Q: What does r2SCAN+rVV10 give for Ba<sub>3</sub>P<sub>2</sub>S<sub>8</sub> (P2<sub>1</sub>/c)?
A: The electrons per atom (filled shells, Ba 5p) is 6.0, the band centre from the valence band top (filled shells, Ba 5p) is -12.09 eV, the electrons per atom (filled shells, P 3p) is 2.8, the electrons per atom (filled shells, S 3p) is 4.9 and the band centre from the valence band top (filled shells, S 3p) is -2.11 eV.

Q: What does r2SCAN give for CaRhPdGa2 (I-4m2)?
A: The electrons per atom (filled shells, Rh 4d) is 8.5, the band centre from the Fermi level (filled shells, Rh 4d) is -2.40 eV, the electrons per atom (filled shells, Pd 4d) is 9.3, the band centre from the Fermi level (filled shells, Pd 4d) is -3.56 eV, the electrons per atom (filled shells, Ga 4s) is 1.3 and the band centre from the Fermi level (filled shells, Ga 4s) is -6.75 eV.

Q: What does r2SCAN give for GdYAg<sub>2</sub>Se<sub>4</sub> (Cmm2)?
A: The electrons per atom (filled shells, Ag 4d) is 9.8, the band centre from the valence band top (filled shells, Ag 4d) is -3.71 eV, the electrons per atom (filled shells, Gd 5d) is 1.8, the electrons per atom (filled shells, Gd 4f) is 7.1, the band centre from the valence band top (filled shells, Gd 4f) is -5.24 eV and the electrons per atom (filled shells, Y 4d) is 1.8.

Task: estimate the r2SCAN result for V2AlC (R3m).
Answer: electrons per atom (filled shells, V 3d) 3.9, band centre from the Fermi level (filled shells, V 3d) -2.60 eV, electrons per atom (filled shells, Al 3p) 2.3, band centre from the Fermi level (filled shells, Al 3p) -3.50 eV, electrons per atom (filled shells, C 2p) 3.3 and band centre from the Fermi level (filled shells, C 2p) -4.67 eV